RPBE on rescaled PBEsol geometries predicts that the Ru solute atom at the (111) surface of Ir (Fm-3m, #225) (Ru adsorbed at a threefold hcp site on the terrace, one every 8.1 Å along the step direction, unreconstructed (332) vicinal with 12.5 Å wide terraces and close-packed type-B steps (triangular microfacets)) has a local magnetic moment on Ru of 0.9 Bohr magnetons.

r²SCAN+rVV10 on rescaled PBEsol geometries predicts that the Ru solute atom at the (110) surface of W (Im-3m, #229) (substitutional Ru on a top-layer W site at the step foot of unreconstructed vicinal (5 4 -1), 11.6 Å wide terraces, one Ru every 8.2 Å along the [1-11] step direction) has a local magnetic moment on Ru of 0.0 Bohr magnetons.